Calculated properties

Calculations on CuAu-I ordered In0.5Ga0.5As [P-4m2] with PET-OMAD-S+D3(BJ) (machine-learned potential) yield an elastic modulus C44 of 38.49 GPa, a Poisson's ratio from the Hill-averaged bulk and shear moduli of 0.303, an empirical-model Hv of 4.326 GPa, a longitudinal sound velocity vl (polycrystalline) of 4.240 km/s, a shear sound speed (polycrystalline) of 2.254 km/s and a Debye temperature from elastic wave velocities of 257.8 K. Calculations on a two-dimensional (2D) nanosheet of Pt3SSe5 with PBEsol yield a calculated band gap of 1.43 eV. Calculations on Al4Ga2PAs5 [P3m1] (+1.2% shear strain between [0001] and [1-100]) with MACE-MPA-0 (machine-learned potential) yield a strain energy of 0.296 meV atom⁻¹ and a shear stress of 0.342 GPa. With LDA, we obtain for InS [C2/m] (+3% biaxial strain in the (010) plane) a calculated Eg^dir of 0.948 eV. Experimentally, unstrained InS (β, orthorhombic) has a smallest direct gap of 2.58 eV. Calculations on ZnW6SiSe6 [P-6] (+2.25% uniaxial strain along [0001], other dimensions held) with LAK yield a density of electronic states g(E) within roughly 0.4 eV on either side of the Fermi level of 0.284 states/eV per atom. Calculations on SiSn [P3m1] with LDA yield a density of electronic states g(E) within roughly 0.2 eV on either side of the Fermi level of 0.180 states/eV per atom. With MACE-MPA-0 (machine-learned potential), we obtain for GaAlY2O6 [R3] a volume per atom of 12.1 Å^3/atom. With r²SCAN, we obtain for AlYO3 [R-3c] (remark: doubtful: it includes the strain energy of another functional's geometry) a heat of formation of -3.60 eV atom⁻¹. Measurements on AlYO3 (perovskite, Pnma) find a formation enthalpy of -1813.4 kJ/mol (298 K). Calculations on Hf5C2N3 [I4/mmm] (+1.2% uniaxial strain along [001]) with PBEsol yield a cell length a of 3.202 Å, a lattice parameter c of 22.99 Å, a crystal density of 13.50 g/cm^3, a mean nearest-neighbour distance of 2.256 Å, a minimum distance from C to its nearest neighbors of 2.246 Å and a longest C bond length in the first coordination shell of 2.325 Å. With PW91, we obtain for beta-FeB (no spin) a density of electronic states g(E) within roughly 0.2 eV on either side of the Fermi level of 1.252 states/eV per atom. With PET-OMat-S (machine-learned potential), we obtain for MgFeSe2 [Cm] a VRH shear modulus G of 14.21 GPa and a VRH-averaged elastic modulus E of 38.87 GPa. With PET-OMat-S (machine-learned potential), we obtain for InBP2 [R3m] (+3% biaxial strain in the (10-10) plane, other dimensions held) a strain energy of 20.88 meV atom⁻¹ and an average in-plane stress (σxx + σyy)/2 (tensile > 0) of 5.739 GPa. With PET-MAD-S 1.6 (machine-learned potential), we obtain for Hf2MoNbN4 [P-6m2] a volume per atom of 10.8 Å^3/atom. Calculations on ordered CoGe0.25Si0.75 [R3] with PBE yield a volume per atom of 11.3 Å^3/atom. With PET-OMAD-S (machine-learned potential), we obtain for GaInSb2N4 [R3m] a VRH shear modulus G of 11.12 GPa, a VRH-averaged elastic modulus E of 32.06 GPa, an elastic modulus C11 of 127.8 GPa, an elastic modulus C12 of 126.1 GPa, an elastic modulus C13 of 93.95 GPa and an elastic modulus C33 of 81.91 GPa. With PBEsol, we obtain for IrCuPt [F-43m] a volume per atom of 15.1 Å^3/atom. With r²SCAN, we obtain for hexagonal ZnSe a crystal density of 5.270 g/cm^3, a mean nearest-neighbour distance of 2.453 Å, a cell length a of 3.998 Å, a lattice parameter c of 6.570 Å and an average distance from the Zn site to its 4 nearest neighbors of 2.454 Å. Experiment gives it a density of 5.26 g/cm³ (wurtzite, 300 K) and a = 4.01, c = 6.54 Å (wurtzite). With HSE06@PBE, we obtain for a sheet of CdBr2 a calculated band gap of 4.29 eV. Calculations on cubic PbRbI3 with AM05 yield a reciprocal of the direction-averaged inverse hole effective mass of 0.133 m₀. Calculations on Y2ScInN4 [C2/m] (+2% biaxial strain in the (100) plane) with LDA yield a strain energy of 12.68 meV atom⁻¹ and an average in-plane stress (σxx + σyy)/2 (tensile > 0) of 7.728 GPa. Calculations on Lu2InGaSe6 [P-3m1] with PET-MAD-S 1.6 (machine-learned potential) (remark: without LO-TO splitting) yield a top zone-centre optical mode of 258 cm^-1. With HSEsol, we obtain for Sb2STe2 [R3m] (at 1.5 GPa) (remark: doubtful: the step to a band edge, which was taken from another method's bands, may not hold here) a calculated band gap of 0.48 eV. Calculations on Rh3Ru5 [Im-3m] with WC yield a spin polarization near EF of -2.27 % and a largest local spin magnetic moment μ_spin of 0.360 Bohr magnetons. Calculations on ZrTl [P4/nmm] (on the lattice of ZrAg) with r2SCAN+rVV10 yield a density of electronic states g(E) within roughly 0.2 eV on either side of the Fermi level of 1.102 states/eV per atom and a Fermi-surface average of vF of 3.160 10⁵ m/s.